Formula	Space group	Method	Lowest optical-branch frequency at the BZ center (negative for an imaginary mode) [cm-1]
ScCd₂VO₆	P4/mmm, no. 123	PET-OMat-S (machine-learned potential)	-433.5
PbBi₂TiO₆	R3, no. 146	LDA+U	89.50
Mg₂PI	R3m, no. 160	vdW-DF2	52.27
ZnFeO₂	P4/mmm, no. 123	DFT (PBEsol)	126.0
NiAs-type SnCu	P63/mmc	PET-MAD-S 1.6 (machine-learned potential)	101.2
Y₂TiAlO₆	P4/mmm, no. 123	SevenNet-l3i5 (machine-learned potential)	-258.9
MnAl₂TiO₆	R3, no. 146	PET-OMat-S (machine-learned potential)	150.1
SiCO₄	P2₁, no. 4	SevenNet-0 (machine-learned potential)	48.82
CuPt-ordered In2SbAs	R3m	PET-MAD-S 1.6 (machine-learned potential)	39.18
Al₇Ge₂Si₇	P3m1, no. 156	MACE-MPA-0 (machine-learned potential)	23.26
HfSO₅	Pnma, no. 62	SevenNet-l3i5 (machine-learned potential)	-51.23
Co₂ZnAs	Fm3̄m, no. 225	DFT (PBEsol)	179.9